With PBE+D3(BJ), we obtain for bismuth bromide (BiBr3) in C2/m, monoclinic a calculated lowest direct band-gap energy E_dir of 2.688 eV. Calculations on alpha-lithium gallate(11-20) surface (5.8 Å film) with DFT (LDA) yield an average nearest-neighbor distance of 1.887 Å, a film thickness measured between the outermost atomic centers of 4.312 Å and a shortest interatomic distance d_min of 1.820 Å. With DFT-PBEsol, we obtain for MoSnSi in P3212, trigonal a cell parameter a of 4.905 Å and a c lattice constant of 7.003 Å. With MACE-MPA-0 (machine-learned potential), we obtain for a V_{O}× center (next to 2 Si) in GeSiN2O in Cm, monoclinic (30-atom cell, from the pure elements) a formation energy E_f of 6.07 eV. Calculations on InAlSb2 in P3m1, trigonal with DFT-PBE yield a cell volume per atom of 32.9 Å^3/atom. Calculations on MgCdZn2O4 in I4/mmm with MACE-MPA-0 (machine-learned potential) yield a bulk elastic modulus of 150 GPa. With DFT-PBE, we obtain for a Br_{S} center in La2Sb2TeS in P4/nmm, tetragonal (1 in 4) a cell parameter a of 4.330 Å, a c lattice constant of 18.88 Å, an average nearest-neighbor distance at the 5-coordinate dopant site of 3.125 Å and a relative change in volume per atom of 1.353 %. With DFT-PBEsol, we obtain for a Fe_{Co} center in Co3Si in P63/mmc, hexagonal (1 in 18) a substitution energy E_sub of 0.08 eV.